{"compound": "orthorhombic TiSi2", "space_group": "Fddd, no. 70", "system": "Sn_Si defect", "method": "optB86b-vdW on r2SCAN geometries", "remark": "not checked against measurements", "solution energy (against bulk Sn and bulk Si) [eV]": 1.30}
{"compound": "H atom transfer from adsorbed PH3 to the Si-terminated Mo3Si(110) surface, leaving PH2*", "method": "rev-vdW-DF2", "remark": "this method missed its lab check", "activation barrier from the adsorbed reactant [eV]": 0.42, "energy of the transition state relative to the gas-phase reactant [eV]": -0.91}
{"compound": "N on O's site in amorphous In2O3", "system": "at an O site originally bonded to In at 2.09 Å, In at 2.10 Å, In at 2.17 Å", "method": "HISS", "remark": "a learned potential made the glass; not checked against measurements, and a related check on crystals missed; one site in one model", "reaction energy of filling the O vacancy (negative if favourable) (from ½N2, charge 0 when empty and -1 when filled, Fermi level at the conduction band minimum) [eV]": 0.82, "reaction energy of filling the O vacancy (negative if favourable) (from ½N2, charge +2 when empty and -1 when filled, Fermi level at the conduction band minimum) [eV]": 1.06}
{"compound": "cubic ZnSe", "space_group": "F-43m, no. 216", "system": "Mn replacing Zn at the coherent twin interface with (111) twin plane, a rotation twin, charge 0", "method": "PBEsol on r2SCAN geometries", "remark": "not checked against measurements", "segregation energy (on the site nearest the fault plane, negative if bound) [eV]": -0.010}
{"compound": "reduced-density amorphous InGaZnO4 (ρ = 5.53 g cm⁻³)", "system": "Zn atom (bonded to 4 O; 2.69 Å from the defect) at interstitial H (charge +1; as a hydroxyl; nearest metals In at 2.6 Å, Zn at 2.7 Å, In at 2.8 Å, Ga at 3.0 Å and In at 3.1 Å)", "method": "r²SCAN", "remark": "such values missed their lab check; a learned potential made the glass; the sign means little, as η is near 1", "quadrupole coupling C_Q of ⁶⁷Zn [MHz]": 12.3, "field-gradient asymmetry η": 0.91}
{"compound": "quartz (SiO2)", "space_group": "P3221, no. 154", "system": "nearest-neighbor F_O–Sn_Si pair, charge +1", "method": "r²SCAN", "Bader charge of O (one atom 5.9 Å from the defect's centre) [e]": -1.61}
{"compound": "NH2/NH-terminated β-Si3N4(0001) with 6.0 NH2 nm⁻² and 6.0 NH nm⁻²", "system": "C atom (in C6O6W; bonded to O and W; one of 5 alike) of reacted W(CO)6 (turned into C6H2NO6W (with NH2 from the slab, on Si)), coverage 0.67 per nm²", "method": "PBEsol ΔSCF on r2SCAN+rVV10 geometries", "remark": "its lab check passed, but had no case like this; other products may be lower", "core-level C 1s binding energy (from the vacuum level of the adsorbate-free surface, calibrated to one measured line) [eV]": 290.75}
{"compound": "baddeleyite (ZrO2)", "system": "nearest-neighbor F_O–H_i pair, charge 0, on the O site with 3 Zr at 2.05 to 2.16 Å", "method": "r²SCAN", "remark": "such values missed their lab check, which had only other elements", "initial-state Zr 3d binding-energy shift from the perfect crystal (one atom 1.8 Å from the defect's centre) [eV]": 0.08, "initial-state Zr 3d binding-energy shift from the perfect crystal (one atom 2.5 Å from the defect's centre) [eV]": 0.26, "initial-state Zr 3d binding-energy shift from the perfect crystal (one atom 2.6 Å from the defect's centre) [eV]": 0.26, "initial-state Zr 3d binding-energy shift from the perfect crystal (one atom 3.0 Å from the defect's centre) [eV]": -0.07, "initial-state Zr 3d binding-energy shift from the perfect crystal (one atom 3.1 Å from the defect's centre) [eV]": 0.05, "initial-state Zr 3d binding-energy shift from the perfect crystal (one atom 4.7 Å from the defect's centre) [eV]": -0.22}
{"compound": "appearance of H⁺ from gaseous GaHI under electron impact (co-products: GaI + 2 e⁻)", "method": "PBE0-D3(BJ)//ωB97X-D3(BJ)", "remark": "not checked against measurements", "thermochemical threshold energy at 0 K [eV]": 14.70}
{"compound": "HF-assisted water attack on Si(SiH3)3–Br (molecular model of halogen-etched silicon) with Si–Br bond rupture in aqueous solution", "system": "3 further explicit waters, etchant at 1 mol/L, associative path", "method": "ωB97M-V/SMD//B3LYP-D4", "remark": "this method missed its lab check", "Gibbs energy of the reactant complex relative to the separated reactants (25 °C) [kJ/mol]": 28.2, "Gibbs energy of the intermediate relative to the separated reactants (adduct, 25 °C) [kJ/mol]": 24.5, "Gibbs energy of the product complex relative to the separated reactants (25 °C) [kJ/mol]": 15.2}
{"compound": "baddeleyite-type HfO2", "system": "V_Hf defect, charge +1, spin 1/2, about C1 symmetry, nucleus: O with 3 Hf at 2.08 to 2.19 Å and 1 O at 2.19 Å, 2.19 Å from the atom with the most spin", "method": "HSE06", "remark": "a lower, rearranged state exists; the state is in doubt", "net p spin on the atom (in its PAW sphere) [electrons]": 0.258}
{"compound": "bare Mo(110)", "system": "MoCl5 adsorbed on a full inhibitor layer of acetic acid (bound by AcOH → C2H3O* + O* + ½ H2; 3.9 per nm²), 1.54 nm² cell", "method": "transition-state theory on optB88-vdW//r2SCAN+rVV10", "remark": "not checked against measurements; with estimated vibrations", "Arrhenius activation energy of molecular desorption (400 °C) [eV]": 1.87, "log10 of the rate constant of molecular desorption in s⁻¹ (250 °C)": 0.0, "log10 of the rate constant of molecular desorption in s⁻¹ (400 °C)": 4.1, "log10 of the rate constant of molecular desorption in s⁻¹ (550 °C)": 6.6}
{"compound": "loss of Cl⁻ from MnCl3 on gas-phase electron attachment to leave neutral MnCl2", "method": "B2GP-PLYP-D3(BJ)//ωB97X-D3(BJ)", "remark": "not checked against measurements", "thermochemical threshold energy at 0 K [eV]": -2.03}
{"compound": "Ru (0001), bare", "system": "Hf(NO3)4 adsorbed on a full inhibitor layer of butanethiol (bound by BuSH → C4H9S* + ½ H2; 5.7 per nm²), 1.57 nm² cell", "method": "rev-vdW-DF2//r2SCAN+rVV10", "remark": "not checked against measurements; the adsorbed precursor is ionized, so this holds only at about one per cell", "molecular adsorption energy (negative if bound) [eV]": -0.79}
{"compound": "single gas-phase pair of neutral Ar and Ni atoms", "system": "lowest electronic state found, relative to the separate atoms", "method": "scalar-relativistic MP2", "remark": "not checked against measurements", "interaction energy (0.5 Å apart) [eV]": 968.8, "interaction energy (0.6 Å apart) [eV]": 528.0, "interaction energy (0.7 Å apart) [eV]": 287.3, "interaction energy (0.8 Å apart) [eV]": 164.3, "interaction energy (0.9 Å apart) [eV]": 98.82, "interaction energy (1 Å apart) [eV]": 61.56}
{"compound": "P42/nmc tetragonal Hf0.5Zr0.5O2, Y on 6.25% of cation sites, compensating O vacancies on 1.56% of O sites", "system": "clamped to the polar phase's (001) plane at +3% biaxial strain, in its own lowest orientation, one quasi-random Hf15Zr15Y2O63 cell", "method": "PBEsol", "remark": "the same calculation in r2SCAN+rVV10 missed its lab check; the tetragonal cell is distorted, and is tetragonal only on average", "mean static permittivity (at fixed strain)": 34.0, "static permittivity normal to the film (at fixed strain, with its fourfold axis in the film's plane)": 31.8, "lowest principal static permittivity (at fixed strain)": 19.4, "middle principal static permittivity (at fixed strain)": 29.3, "highest principal static permittivity (at fixed strain)": 53.3}
{"compound": "reaction Ti(CH3CH(CH3)O)(NH)* → Ti(CH3CH(CH3)O)N* + H* on N/Ti-terminated TiN(100)", "method": "r2SCAN+rVV10//rev-vdW-DF2", "remark": "the same calculation in rev-vdW-DF2 missed its lab check; the barrier may be too low, as DFT didn't follow the whole path", "activation barrier from the adsorbed reactant [eV]": 0.98}
{"compound": "gaseous TiCl(NH3)", "system": "name: amminechlorotitanium", "method": "ωB97M-V without VV10//ωB97X-D3(BJ)", "remark": "not checked against measurements; a ground state's spin is unsure", "mean static electronic polarizability [Å³]": 15.9}
{"compound": "one Y atom on free-standing monolayer 1H-NbS2 with one S vacancy in the upper face", "method": "r2SCAN+rVV10 on rev-vdW-DF2 geometries", "remark": "not checked against measurements; noisy, as this method makes the sheet falsely magnetic", "barrier to pass through the sheet from where it lands (from above) [eV]": 2.89, "barrier to pass through the sheet from where it lands (from below) [eV]": 3.21}
{"compound": "decomposition of chemisorbed or physisorbed CH3NH2 to surface-bound CH2NH2 and H on Al/Ir-terminated IrAl(110)", "method": "rev-vdW-DF2", "remark": "not checked against measurements", "reaction energy (each species adsorbed separately) [eV]": -0.17}
{"compound": "gas-phase reaction SiH3(NEt2) → SiH3 + NEt2", "method": "ωB97M-V//PBE0-D3(BJ)", "remark": "not checked against measurements", "bond dissociation enthalpy at 298 K [kJ/mol]": 370.6, "Gibbs energy of reaction at 298 K and 1 bar [kJ/mol]": 321, "Gibbs energy of reaction at 500 K and 1 bar [kJ/mol]": 287, "Gibbs energy of reaction at 700 K and 1 bar [kJ/mol]": 253}
{"compound": "Br atom transfer from adsorbed Al(C2H5)3Br to the Al-terminated Al3Ti(110) surface, leaving Al(C2H5)3*", "method": "optB88-vdW//rev-vdW-DF2", "remark": "the same calculation in rev-vdW-DF2 missed its lab check; a reactant or product has no intact minimum", "activation barrier from the adsorbed reactant [eV]": 0.34}
{"compound": "the reaction Rh(CH2CHCH2)(CO)2(g) + 5/2 HCHO(g) → Rh(s) + CH3CHCH2(g) + 9/2 CO(g) + 2 H2(g)", "method": "optB88-vdW//rev-vdW-DF2", "remark": "this method missed its lab check, putting depositions too far uphill", "electronic reaction energy [eV]": 1.54, "reaction free energy with each gas at 1 bar (200 °C) [eV]": -1.44, "reaction free energy with each gas at 1 bar (300 °C) [eV]": -1.97, "reaction free energy with each gas at 1 bar (400 °C) [eV]": -2.50}
{"compound": "solution reaction HF + Zr(OH)3(OSi(OH)3) → SiF(OH)3 + Zr(OH)4 (solvent: water)", "system": "undissociated molecules at 1 mol/L in pure water, no explicit solvent", "method": "ωB97M-V/SMD//B3LYP-D4", "remark": "checked against only a few measurements; the continuum hydrates HF too weakly", "Gibbs energy of reaction at 25 °C [kJ/mol]": -21.4, "electronic energy of reaction [kJ/mol]": -6.9}